DFT results

the dissociation of adsorbed Al(CH<sub>3</sub>CH(CH<sub>2</sub>)CH<sub>3</sub>)3Cl into adsorbed Al(CH<sub>3</sub>CH(CH<sub>2</sub>)CH<sub>3</sub>)3 and adsorbed Cl on Al/Cu-terminated η2-CuAl(001), indexed with b < c < a was studied in rev-vdW-DF2, where its breaking Al-Cl bond distance at the TS equals 3.20 angstrom, its absolute value of the transition-state imaginary frequency, frozen slab equals 20 cm^-1, its net QTAIM charge on the adsorbate in the transition state equals -0.98 e and its zero-point vibrational energy correction to the forward reaction barrier equals 0.00 eV. the reaction Al(N(CH3)2)2Cl* → Al(N(CH3)2)2* + Cl* on Al-terminated Ni2Al3(10-11) was studied in rev-vdW-DF2, where its breaking Al-Cl bond distance at the TS equals 3.18 angstrom, its absolute value of the transition-state imaginary frequency, frozen slab equals 62 cm^-1, its net QTAIM charge on the adsorbate in the transition state equals -1.43 e and its zero-point vibrational energy correction to the forward reaction barrier equals -0.06 eV. Within rev-vdW-DF2, the reaction AlCl3* → AlCl2* + Cl* on Al-terminated RuAl(100) precovered with 2.5 Me-amd per nm² (1.61 nm² cell, Me-amd: N,N'-dimethylacetamidinate) (remark: the barrier may be too high, as the path starts above the reactants' lowest state; the saddle has no imaginary mode on a rigid slab) is found to have a breaking Al-Cl bond distance at the TS of 3.19 angstrom, a net QTAIM charge on the adsorbate in the transition state of -0.54 e and a zero-point vibrational energy correction to the forward reaction barrier of -0.01 eV.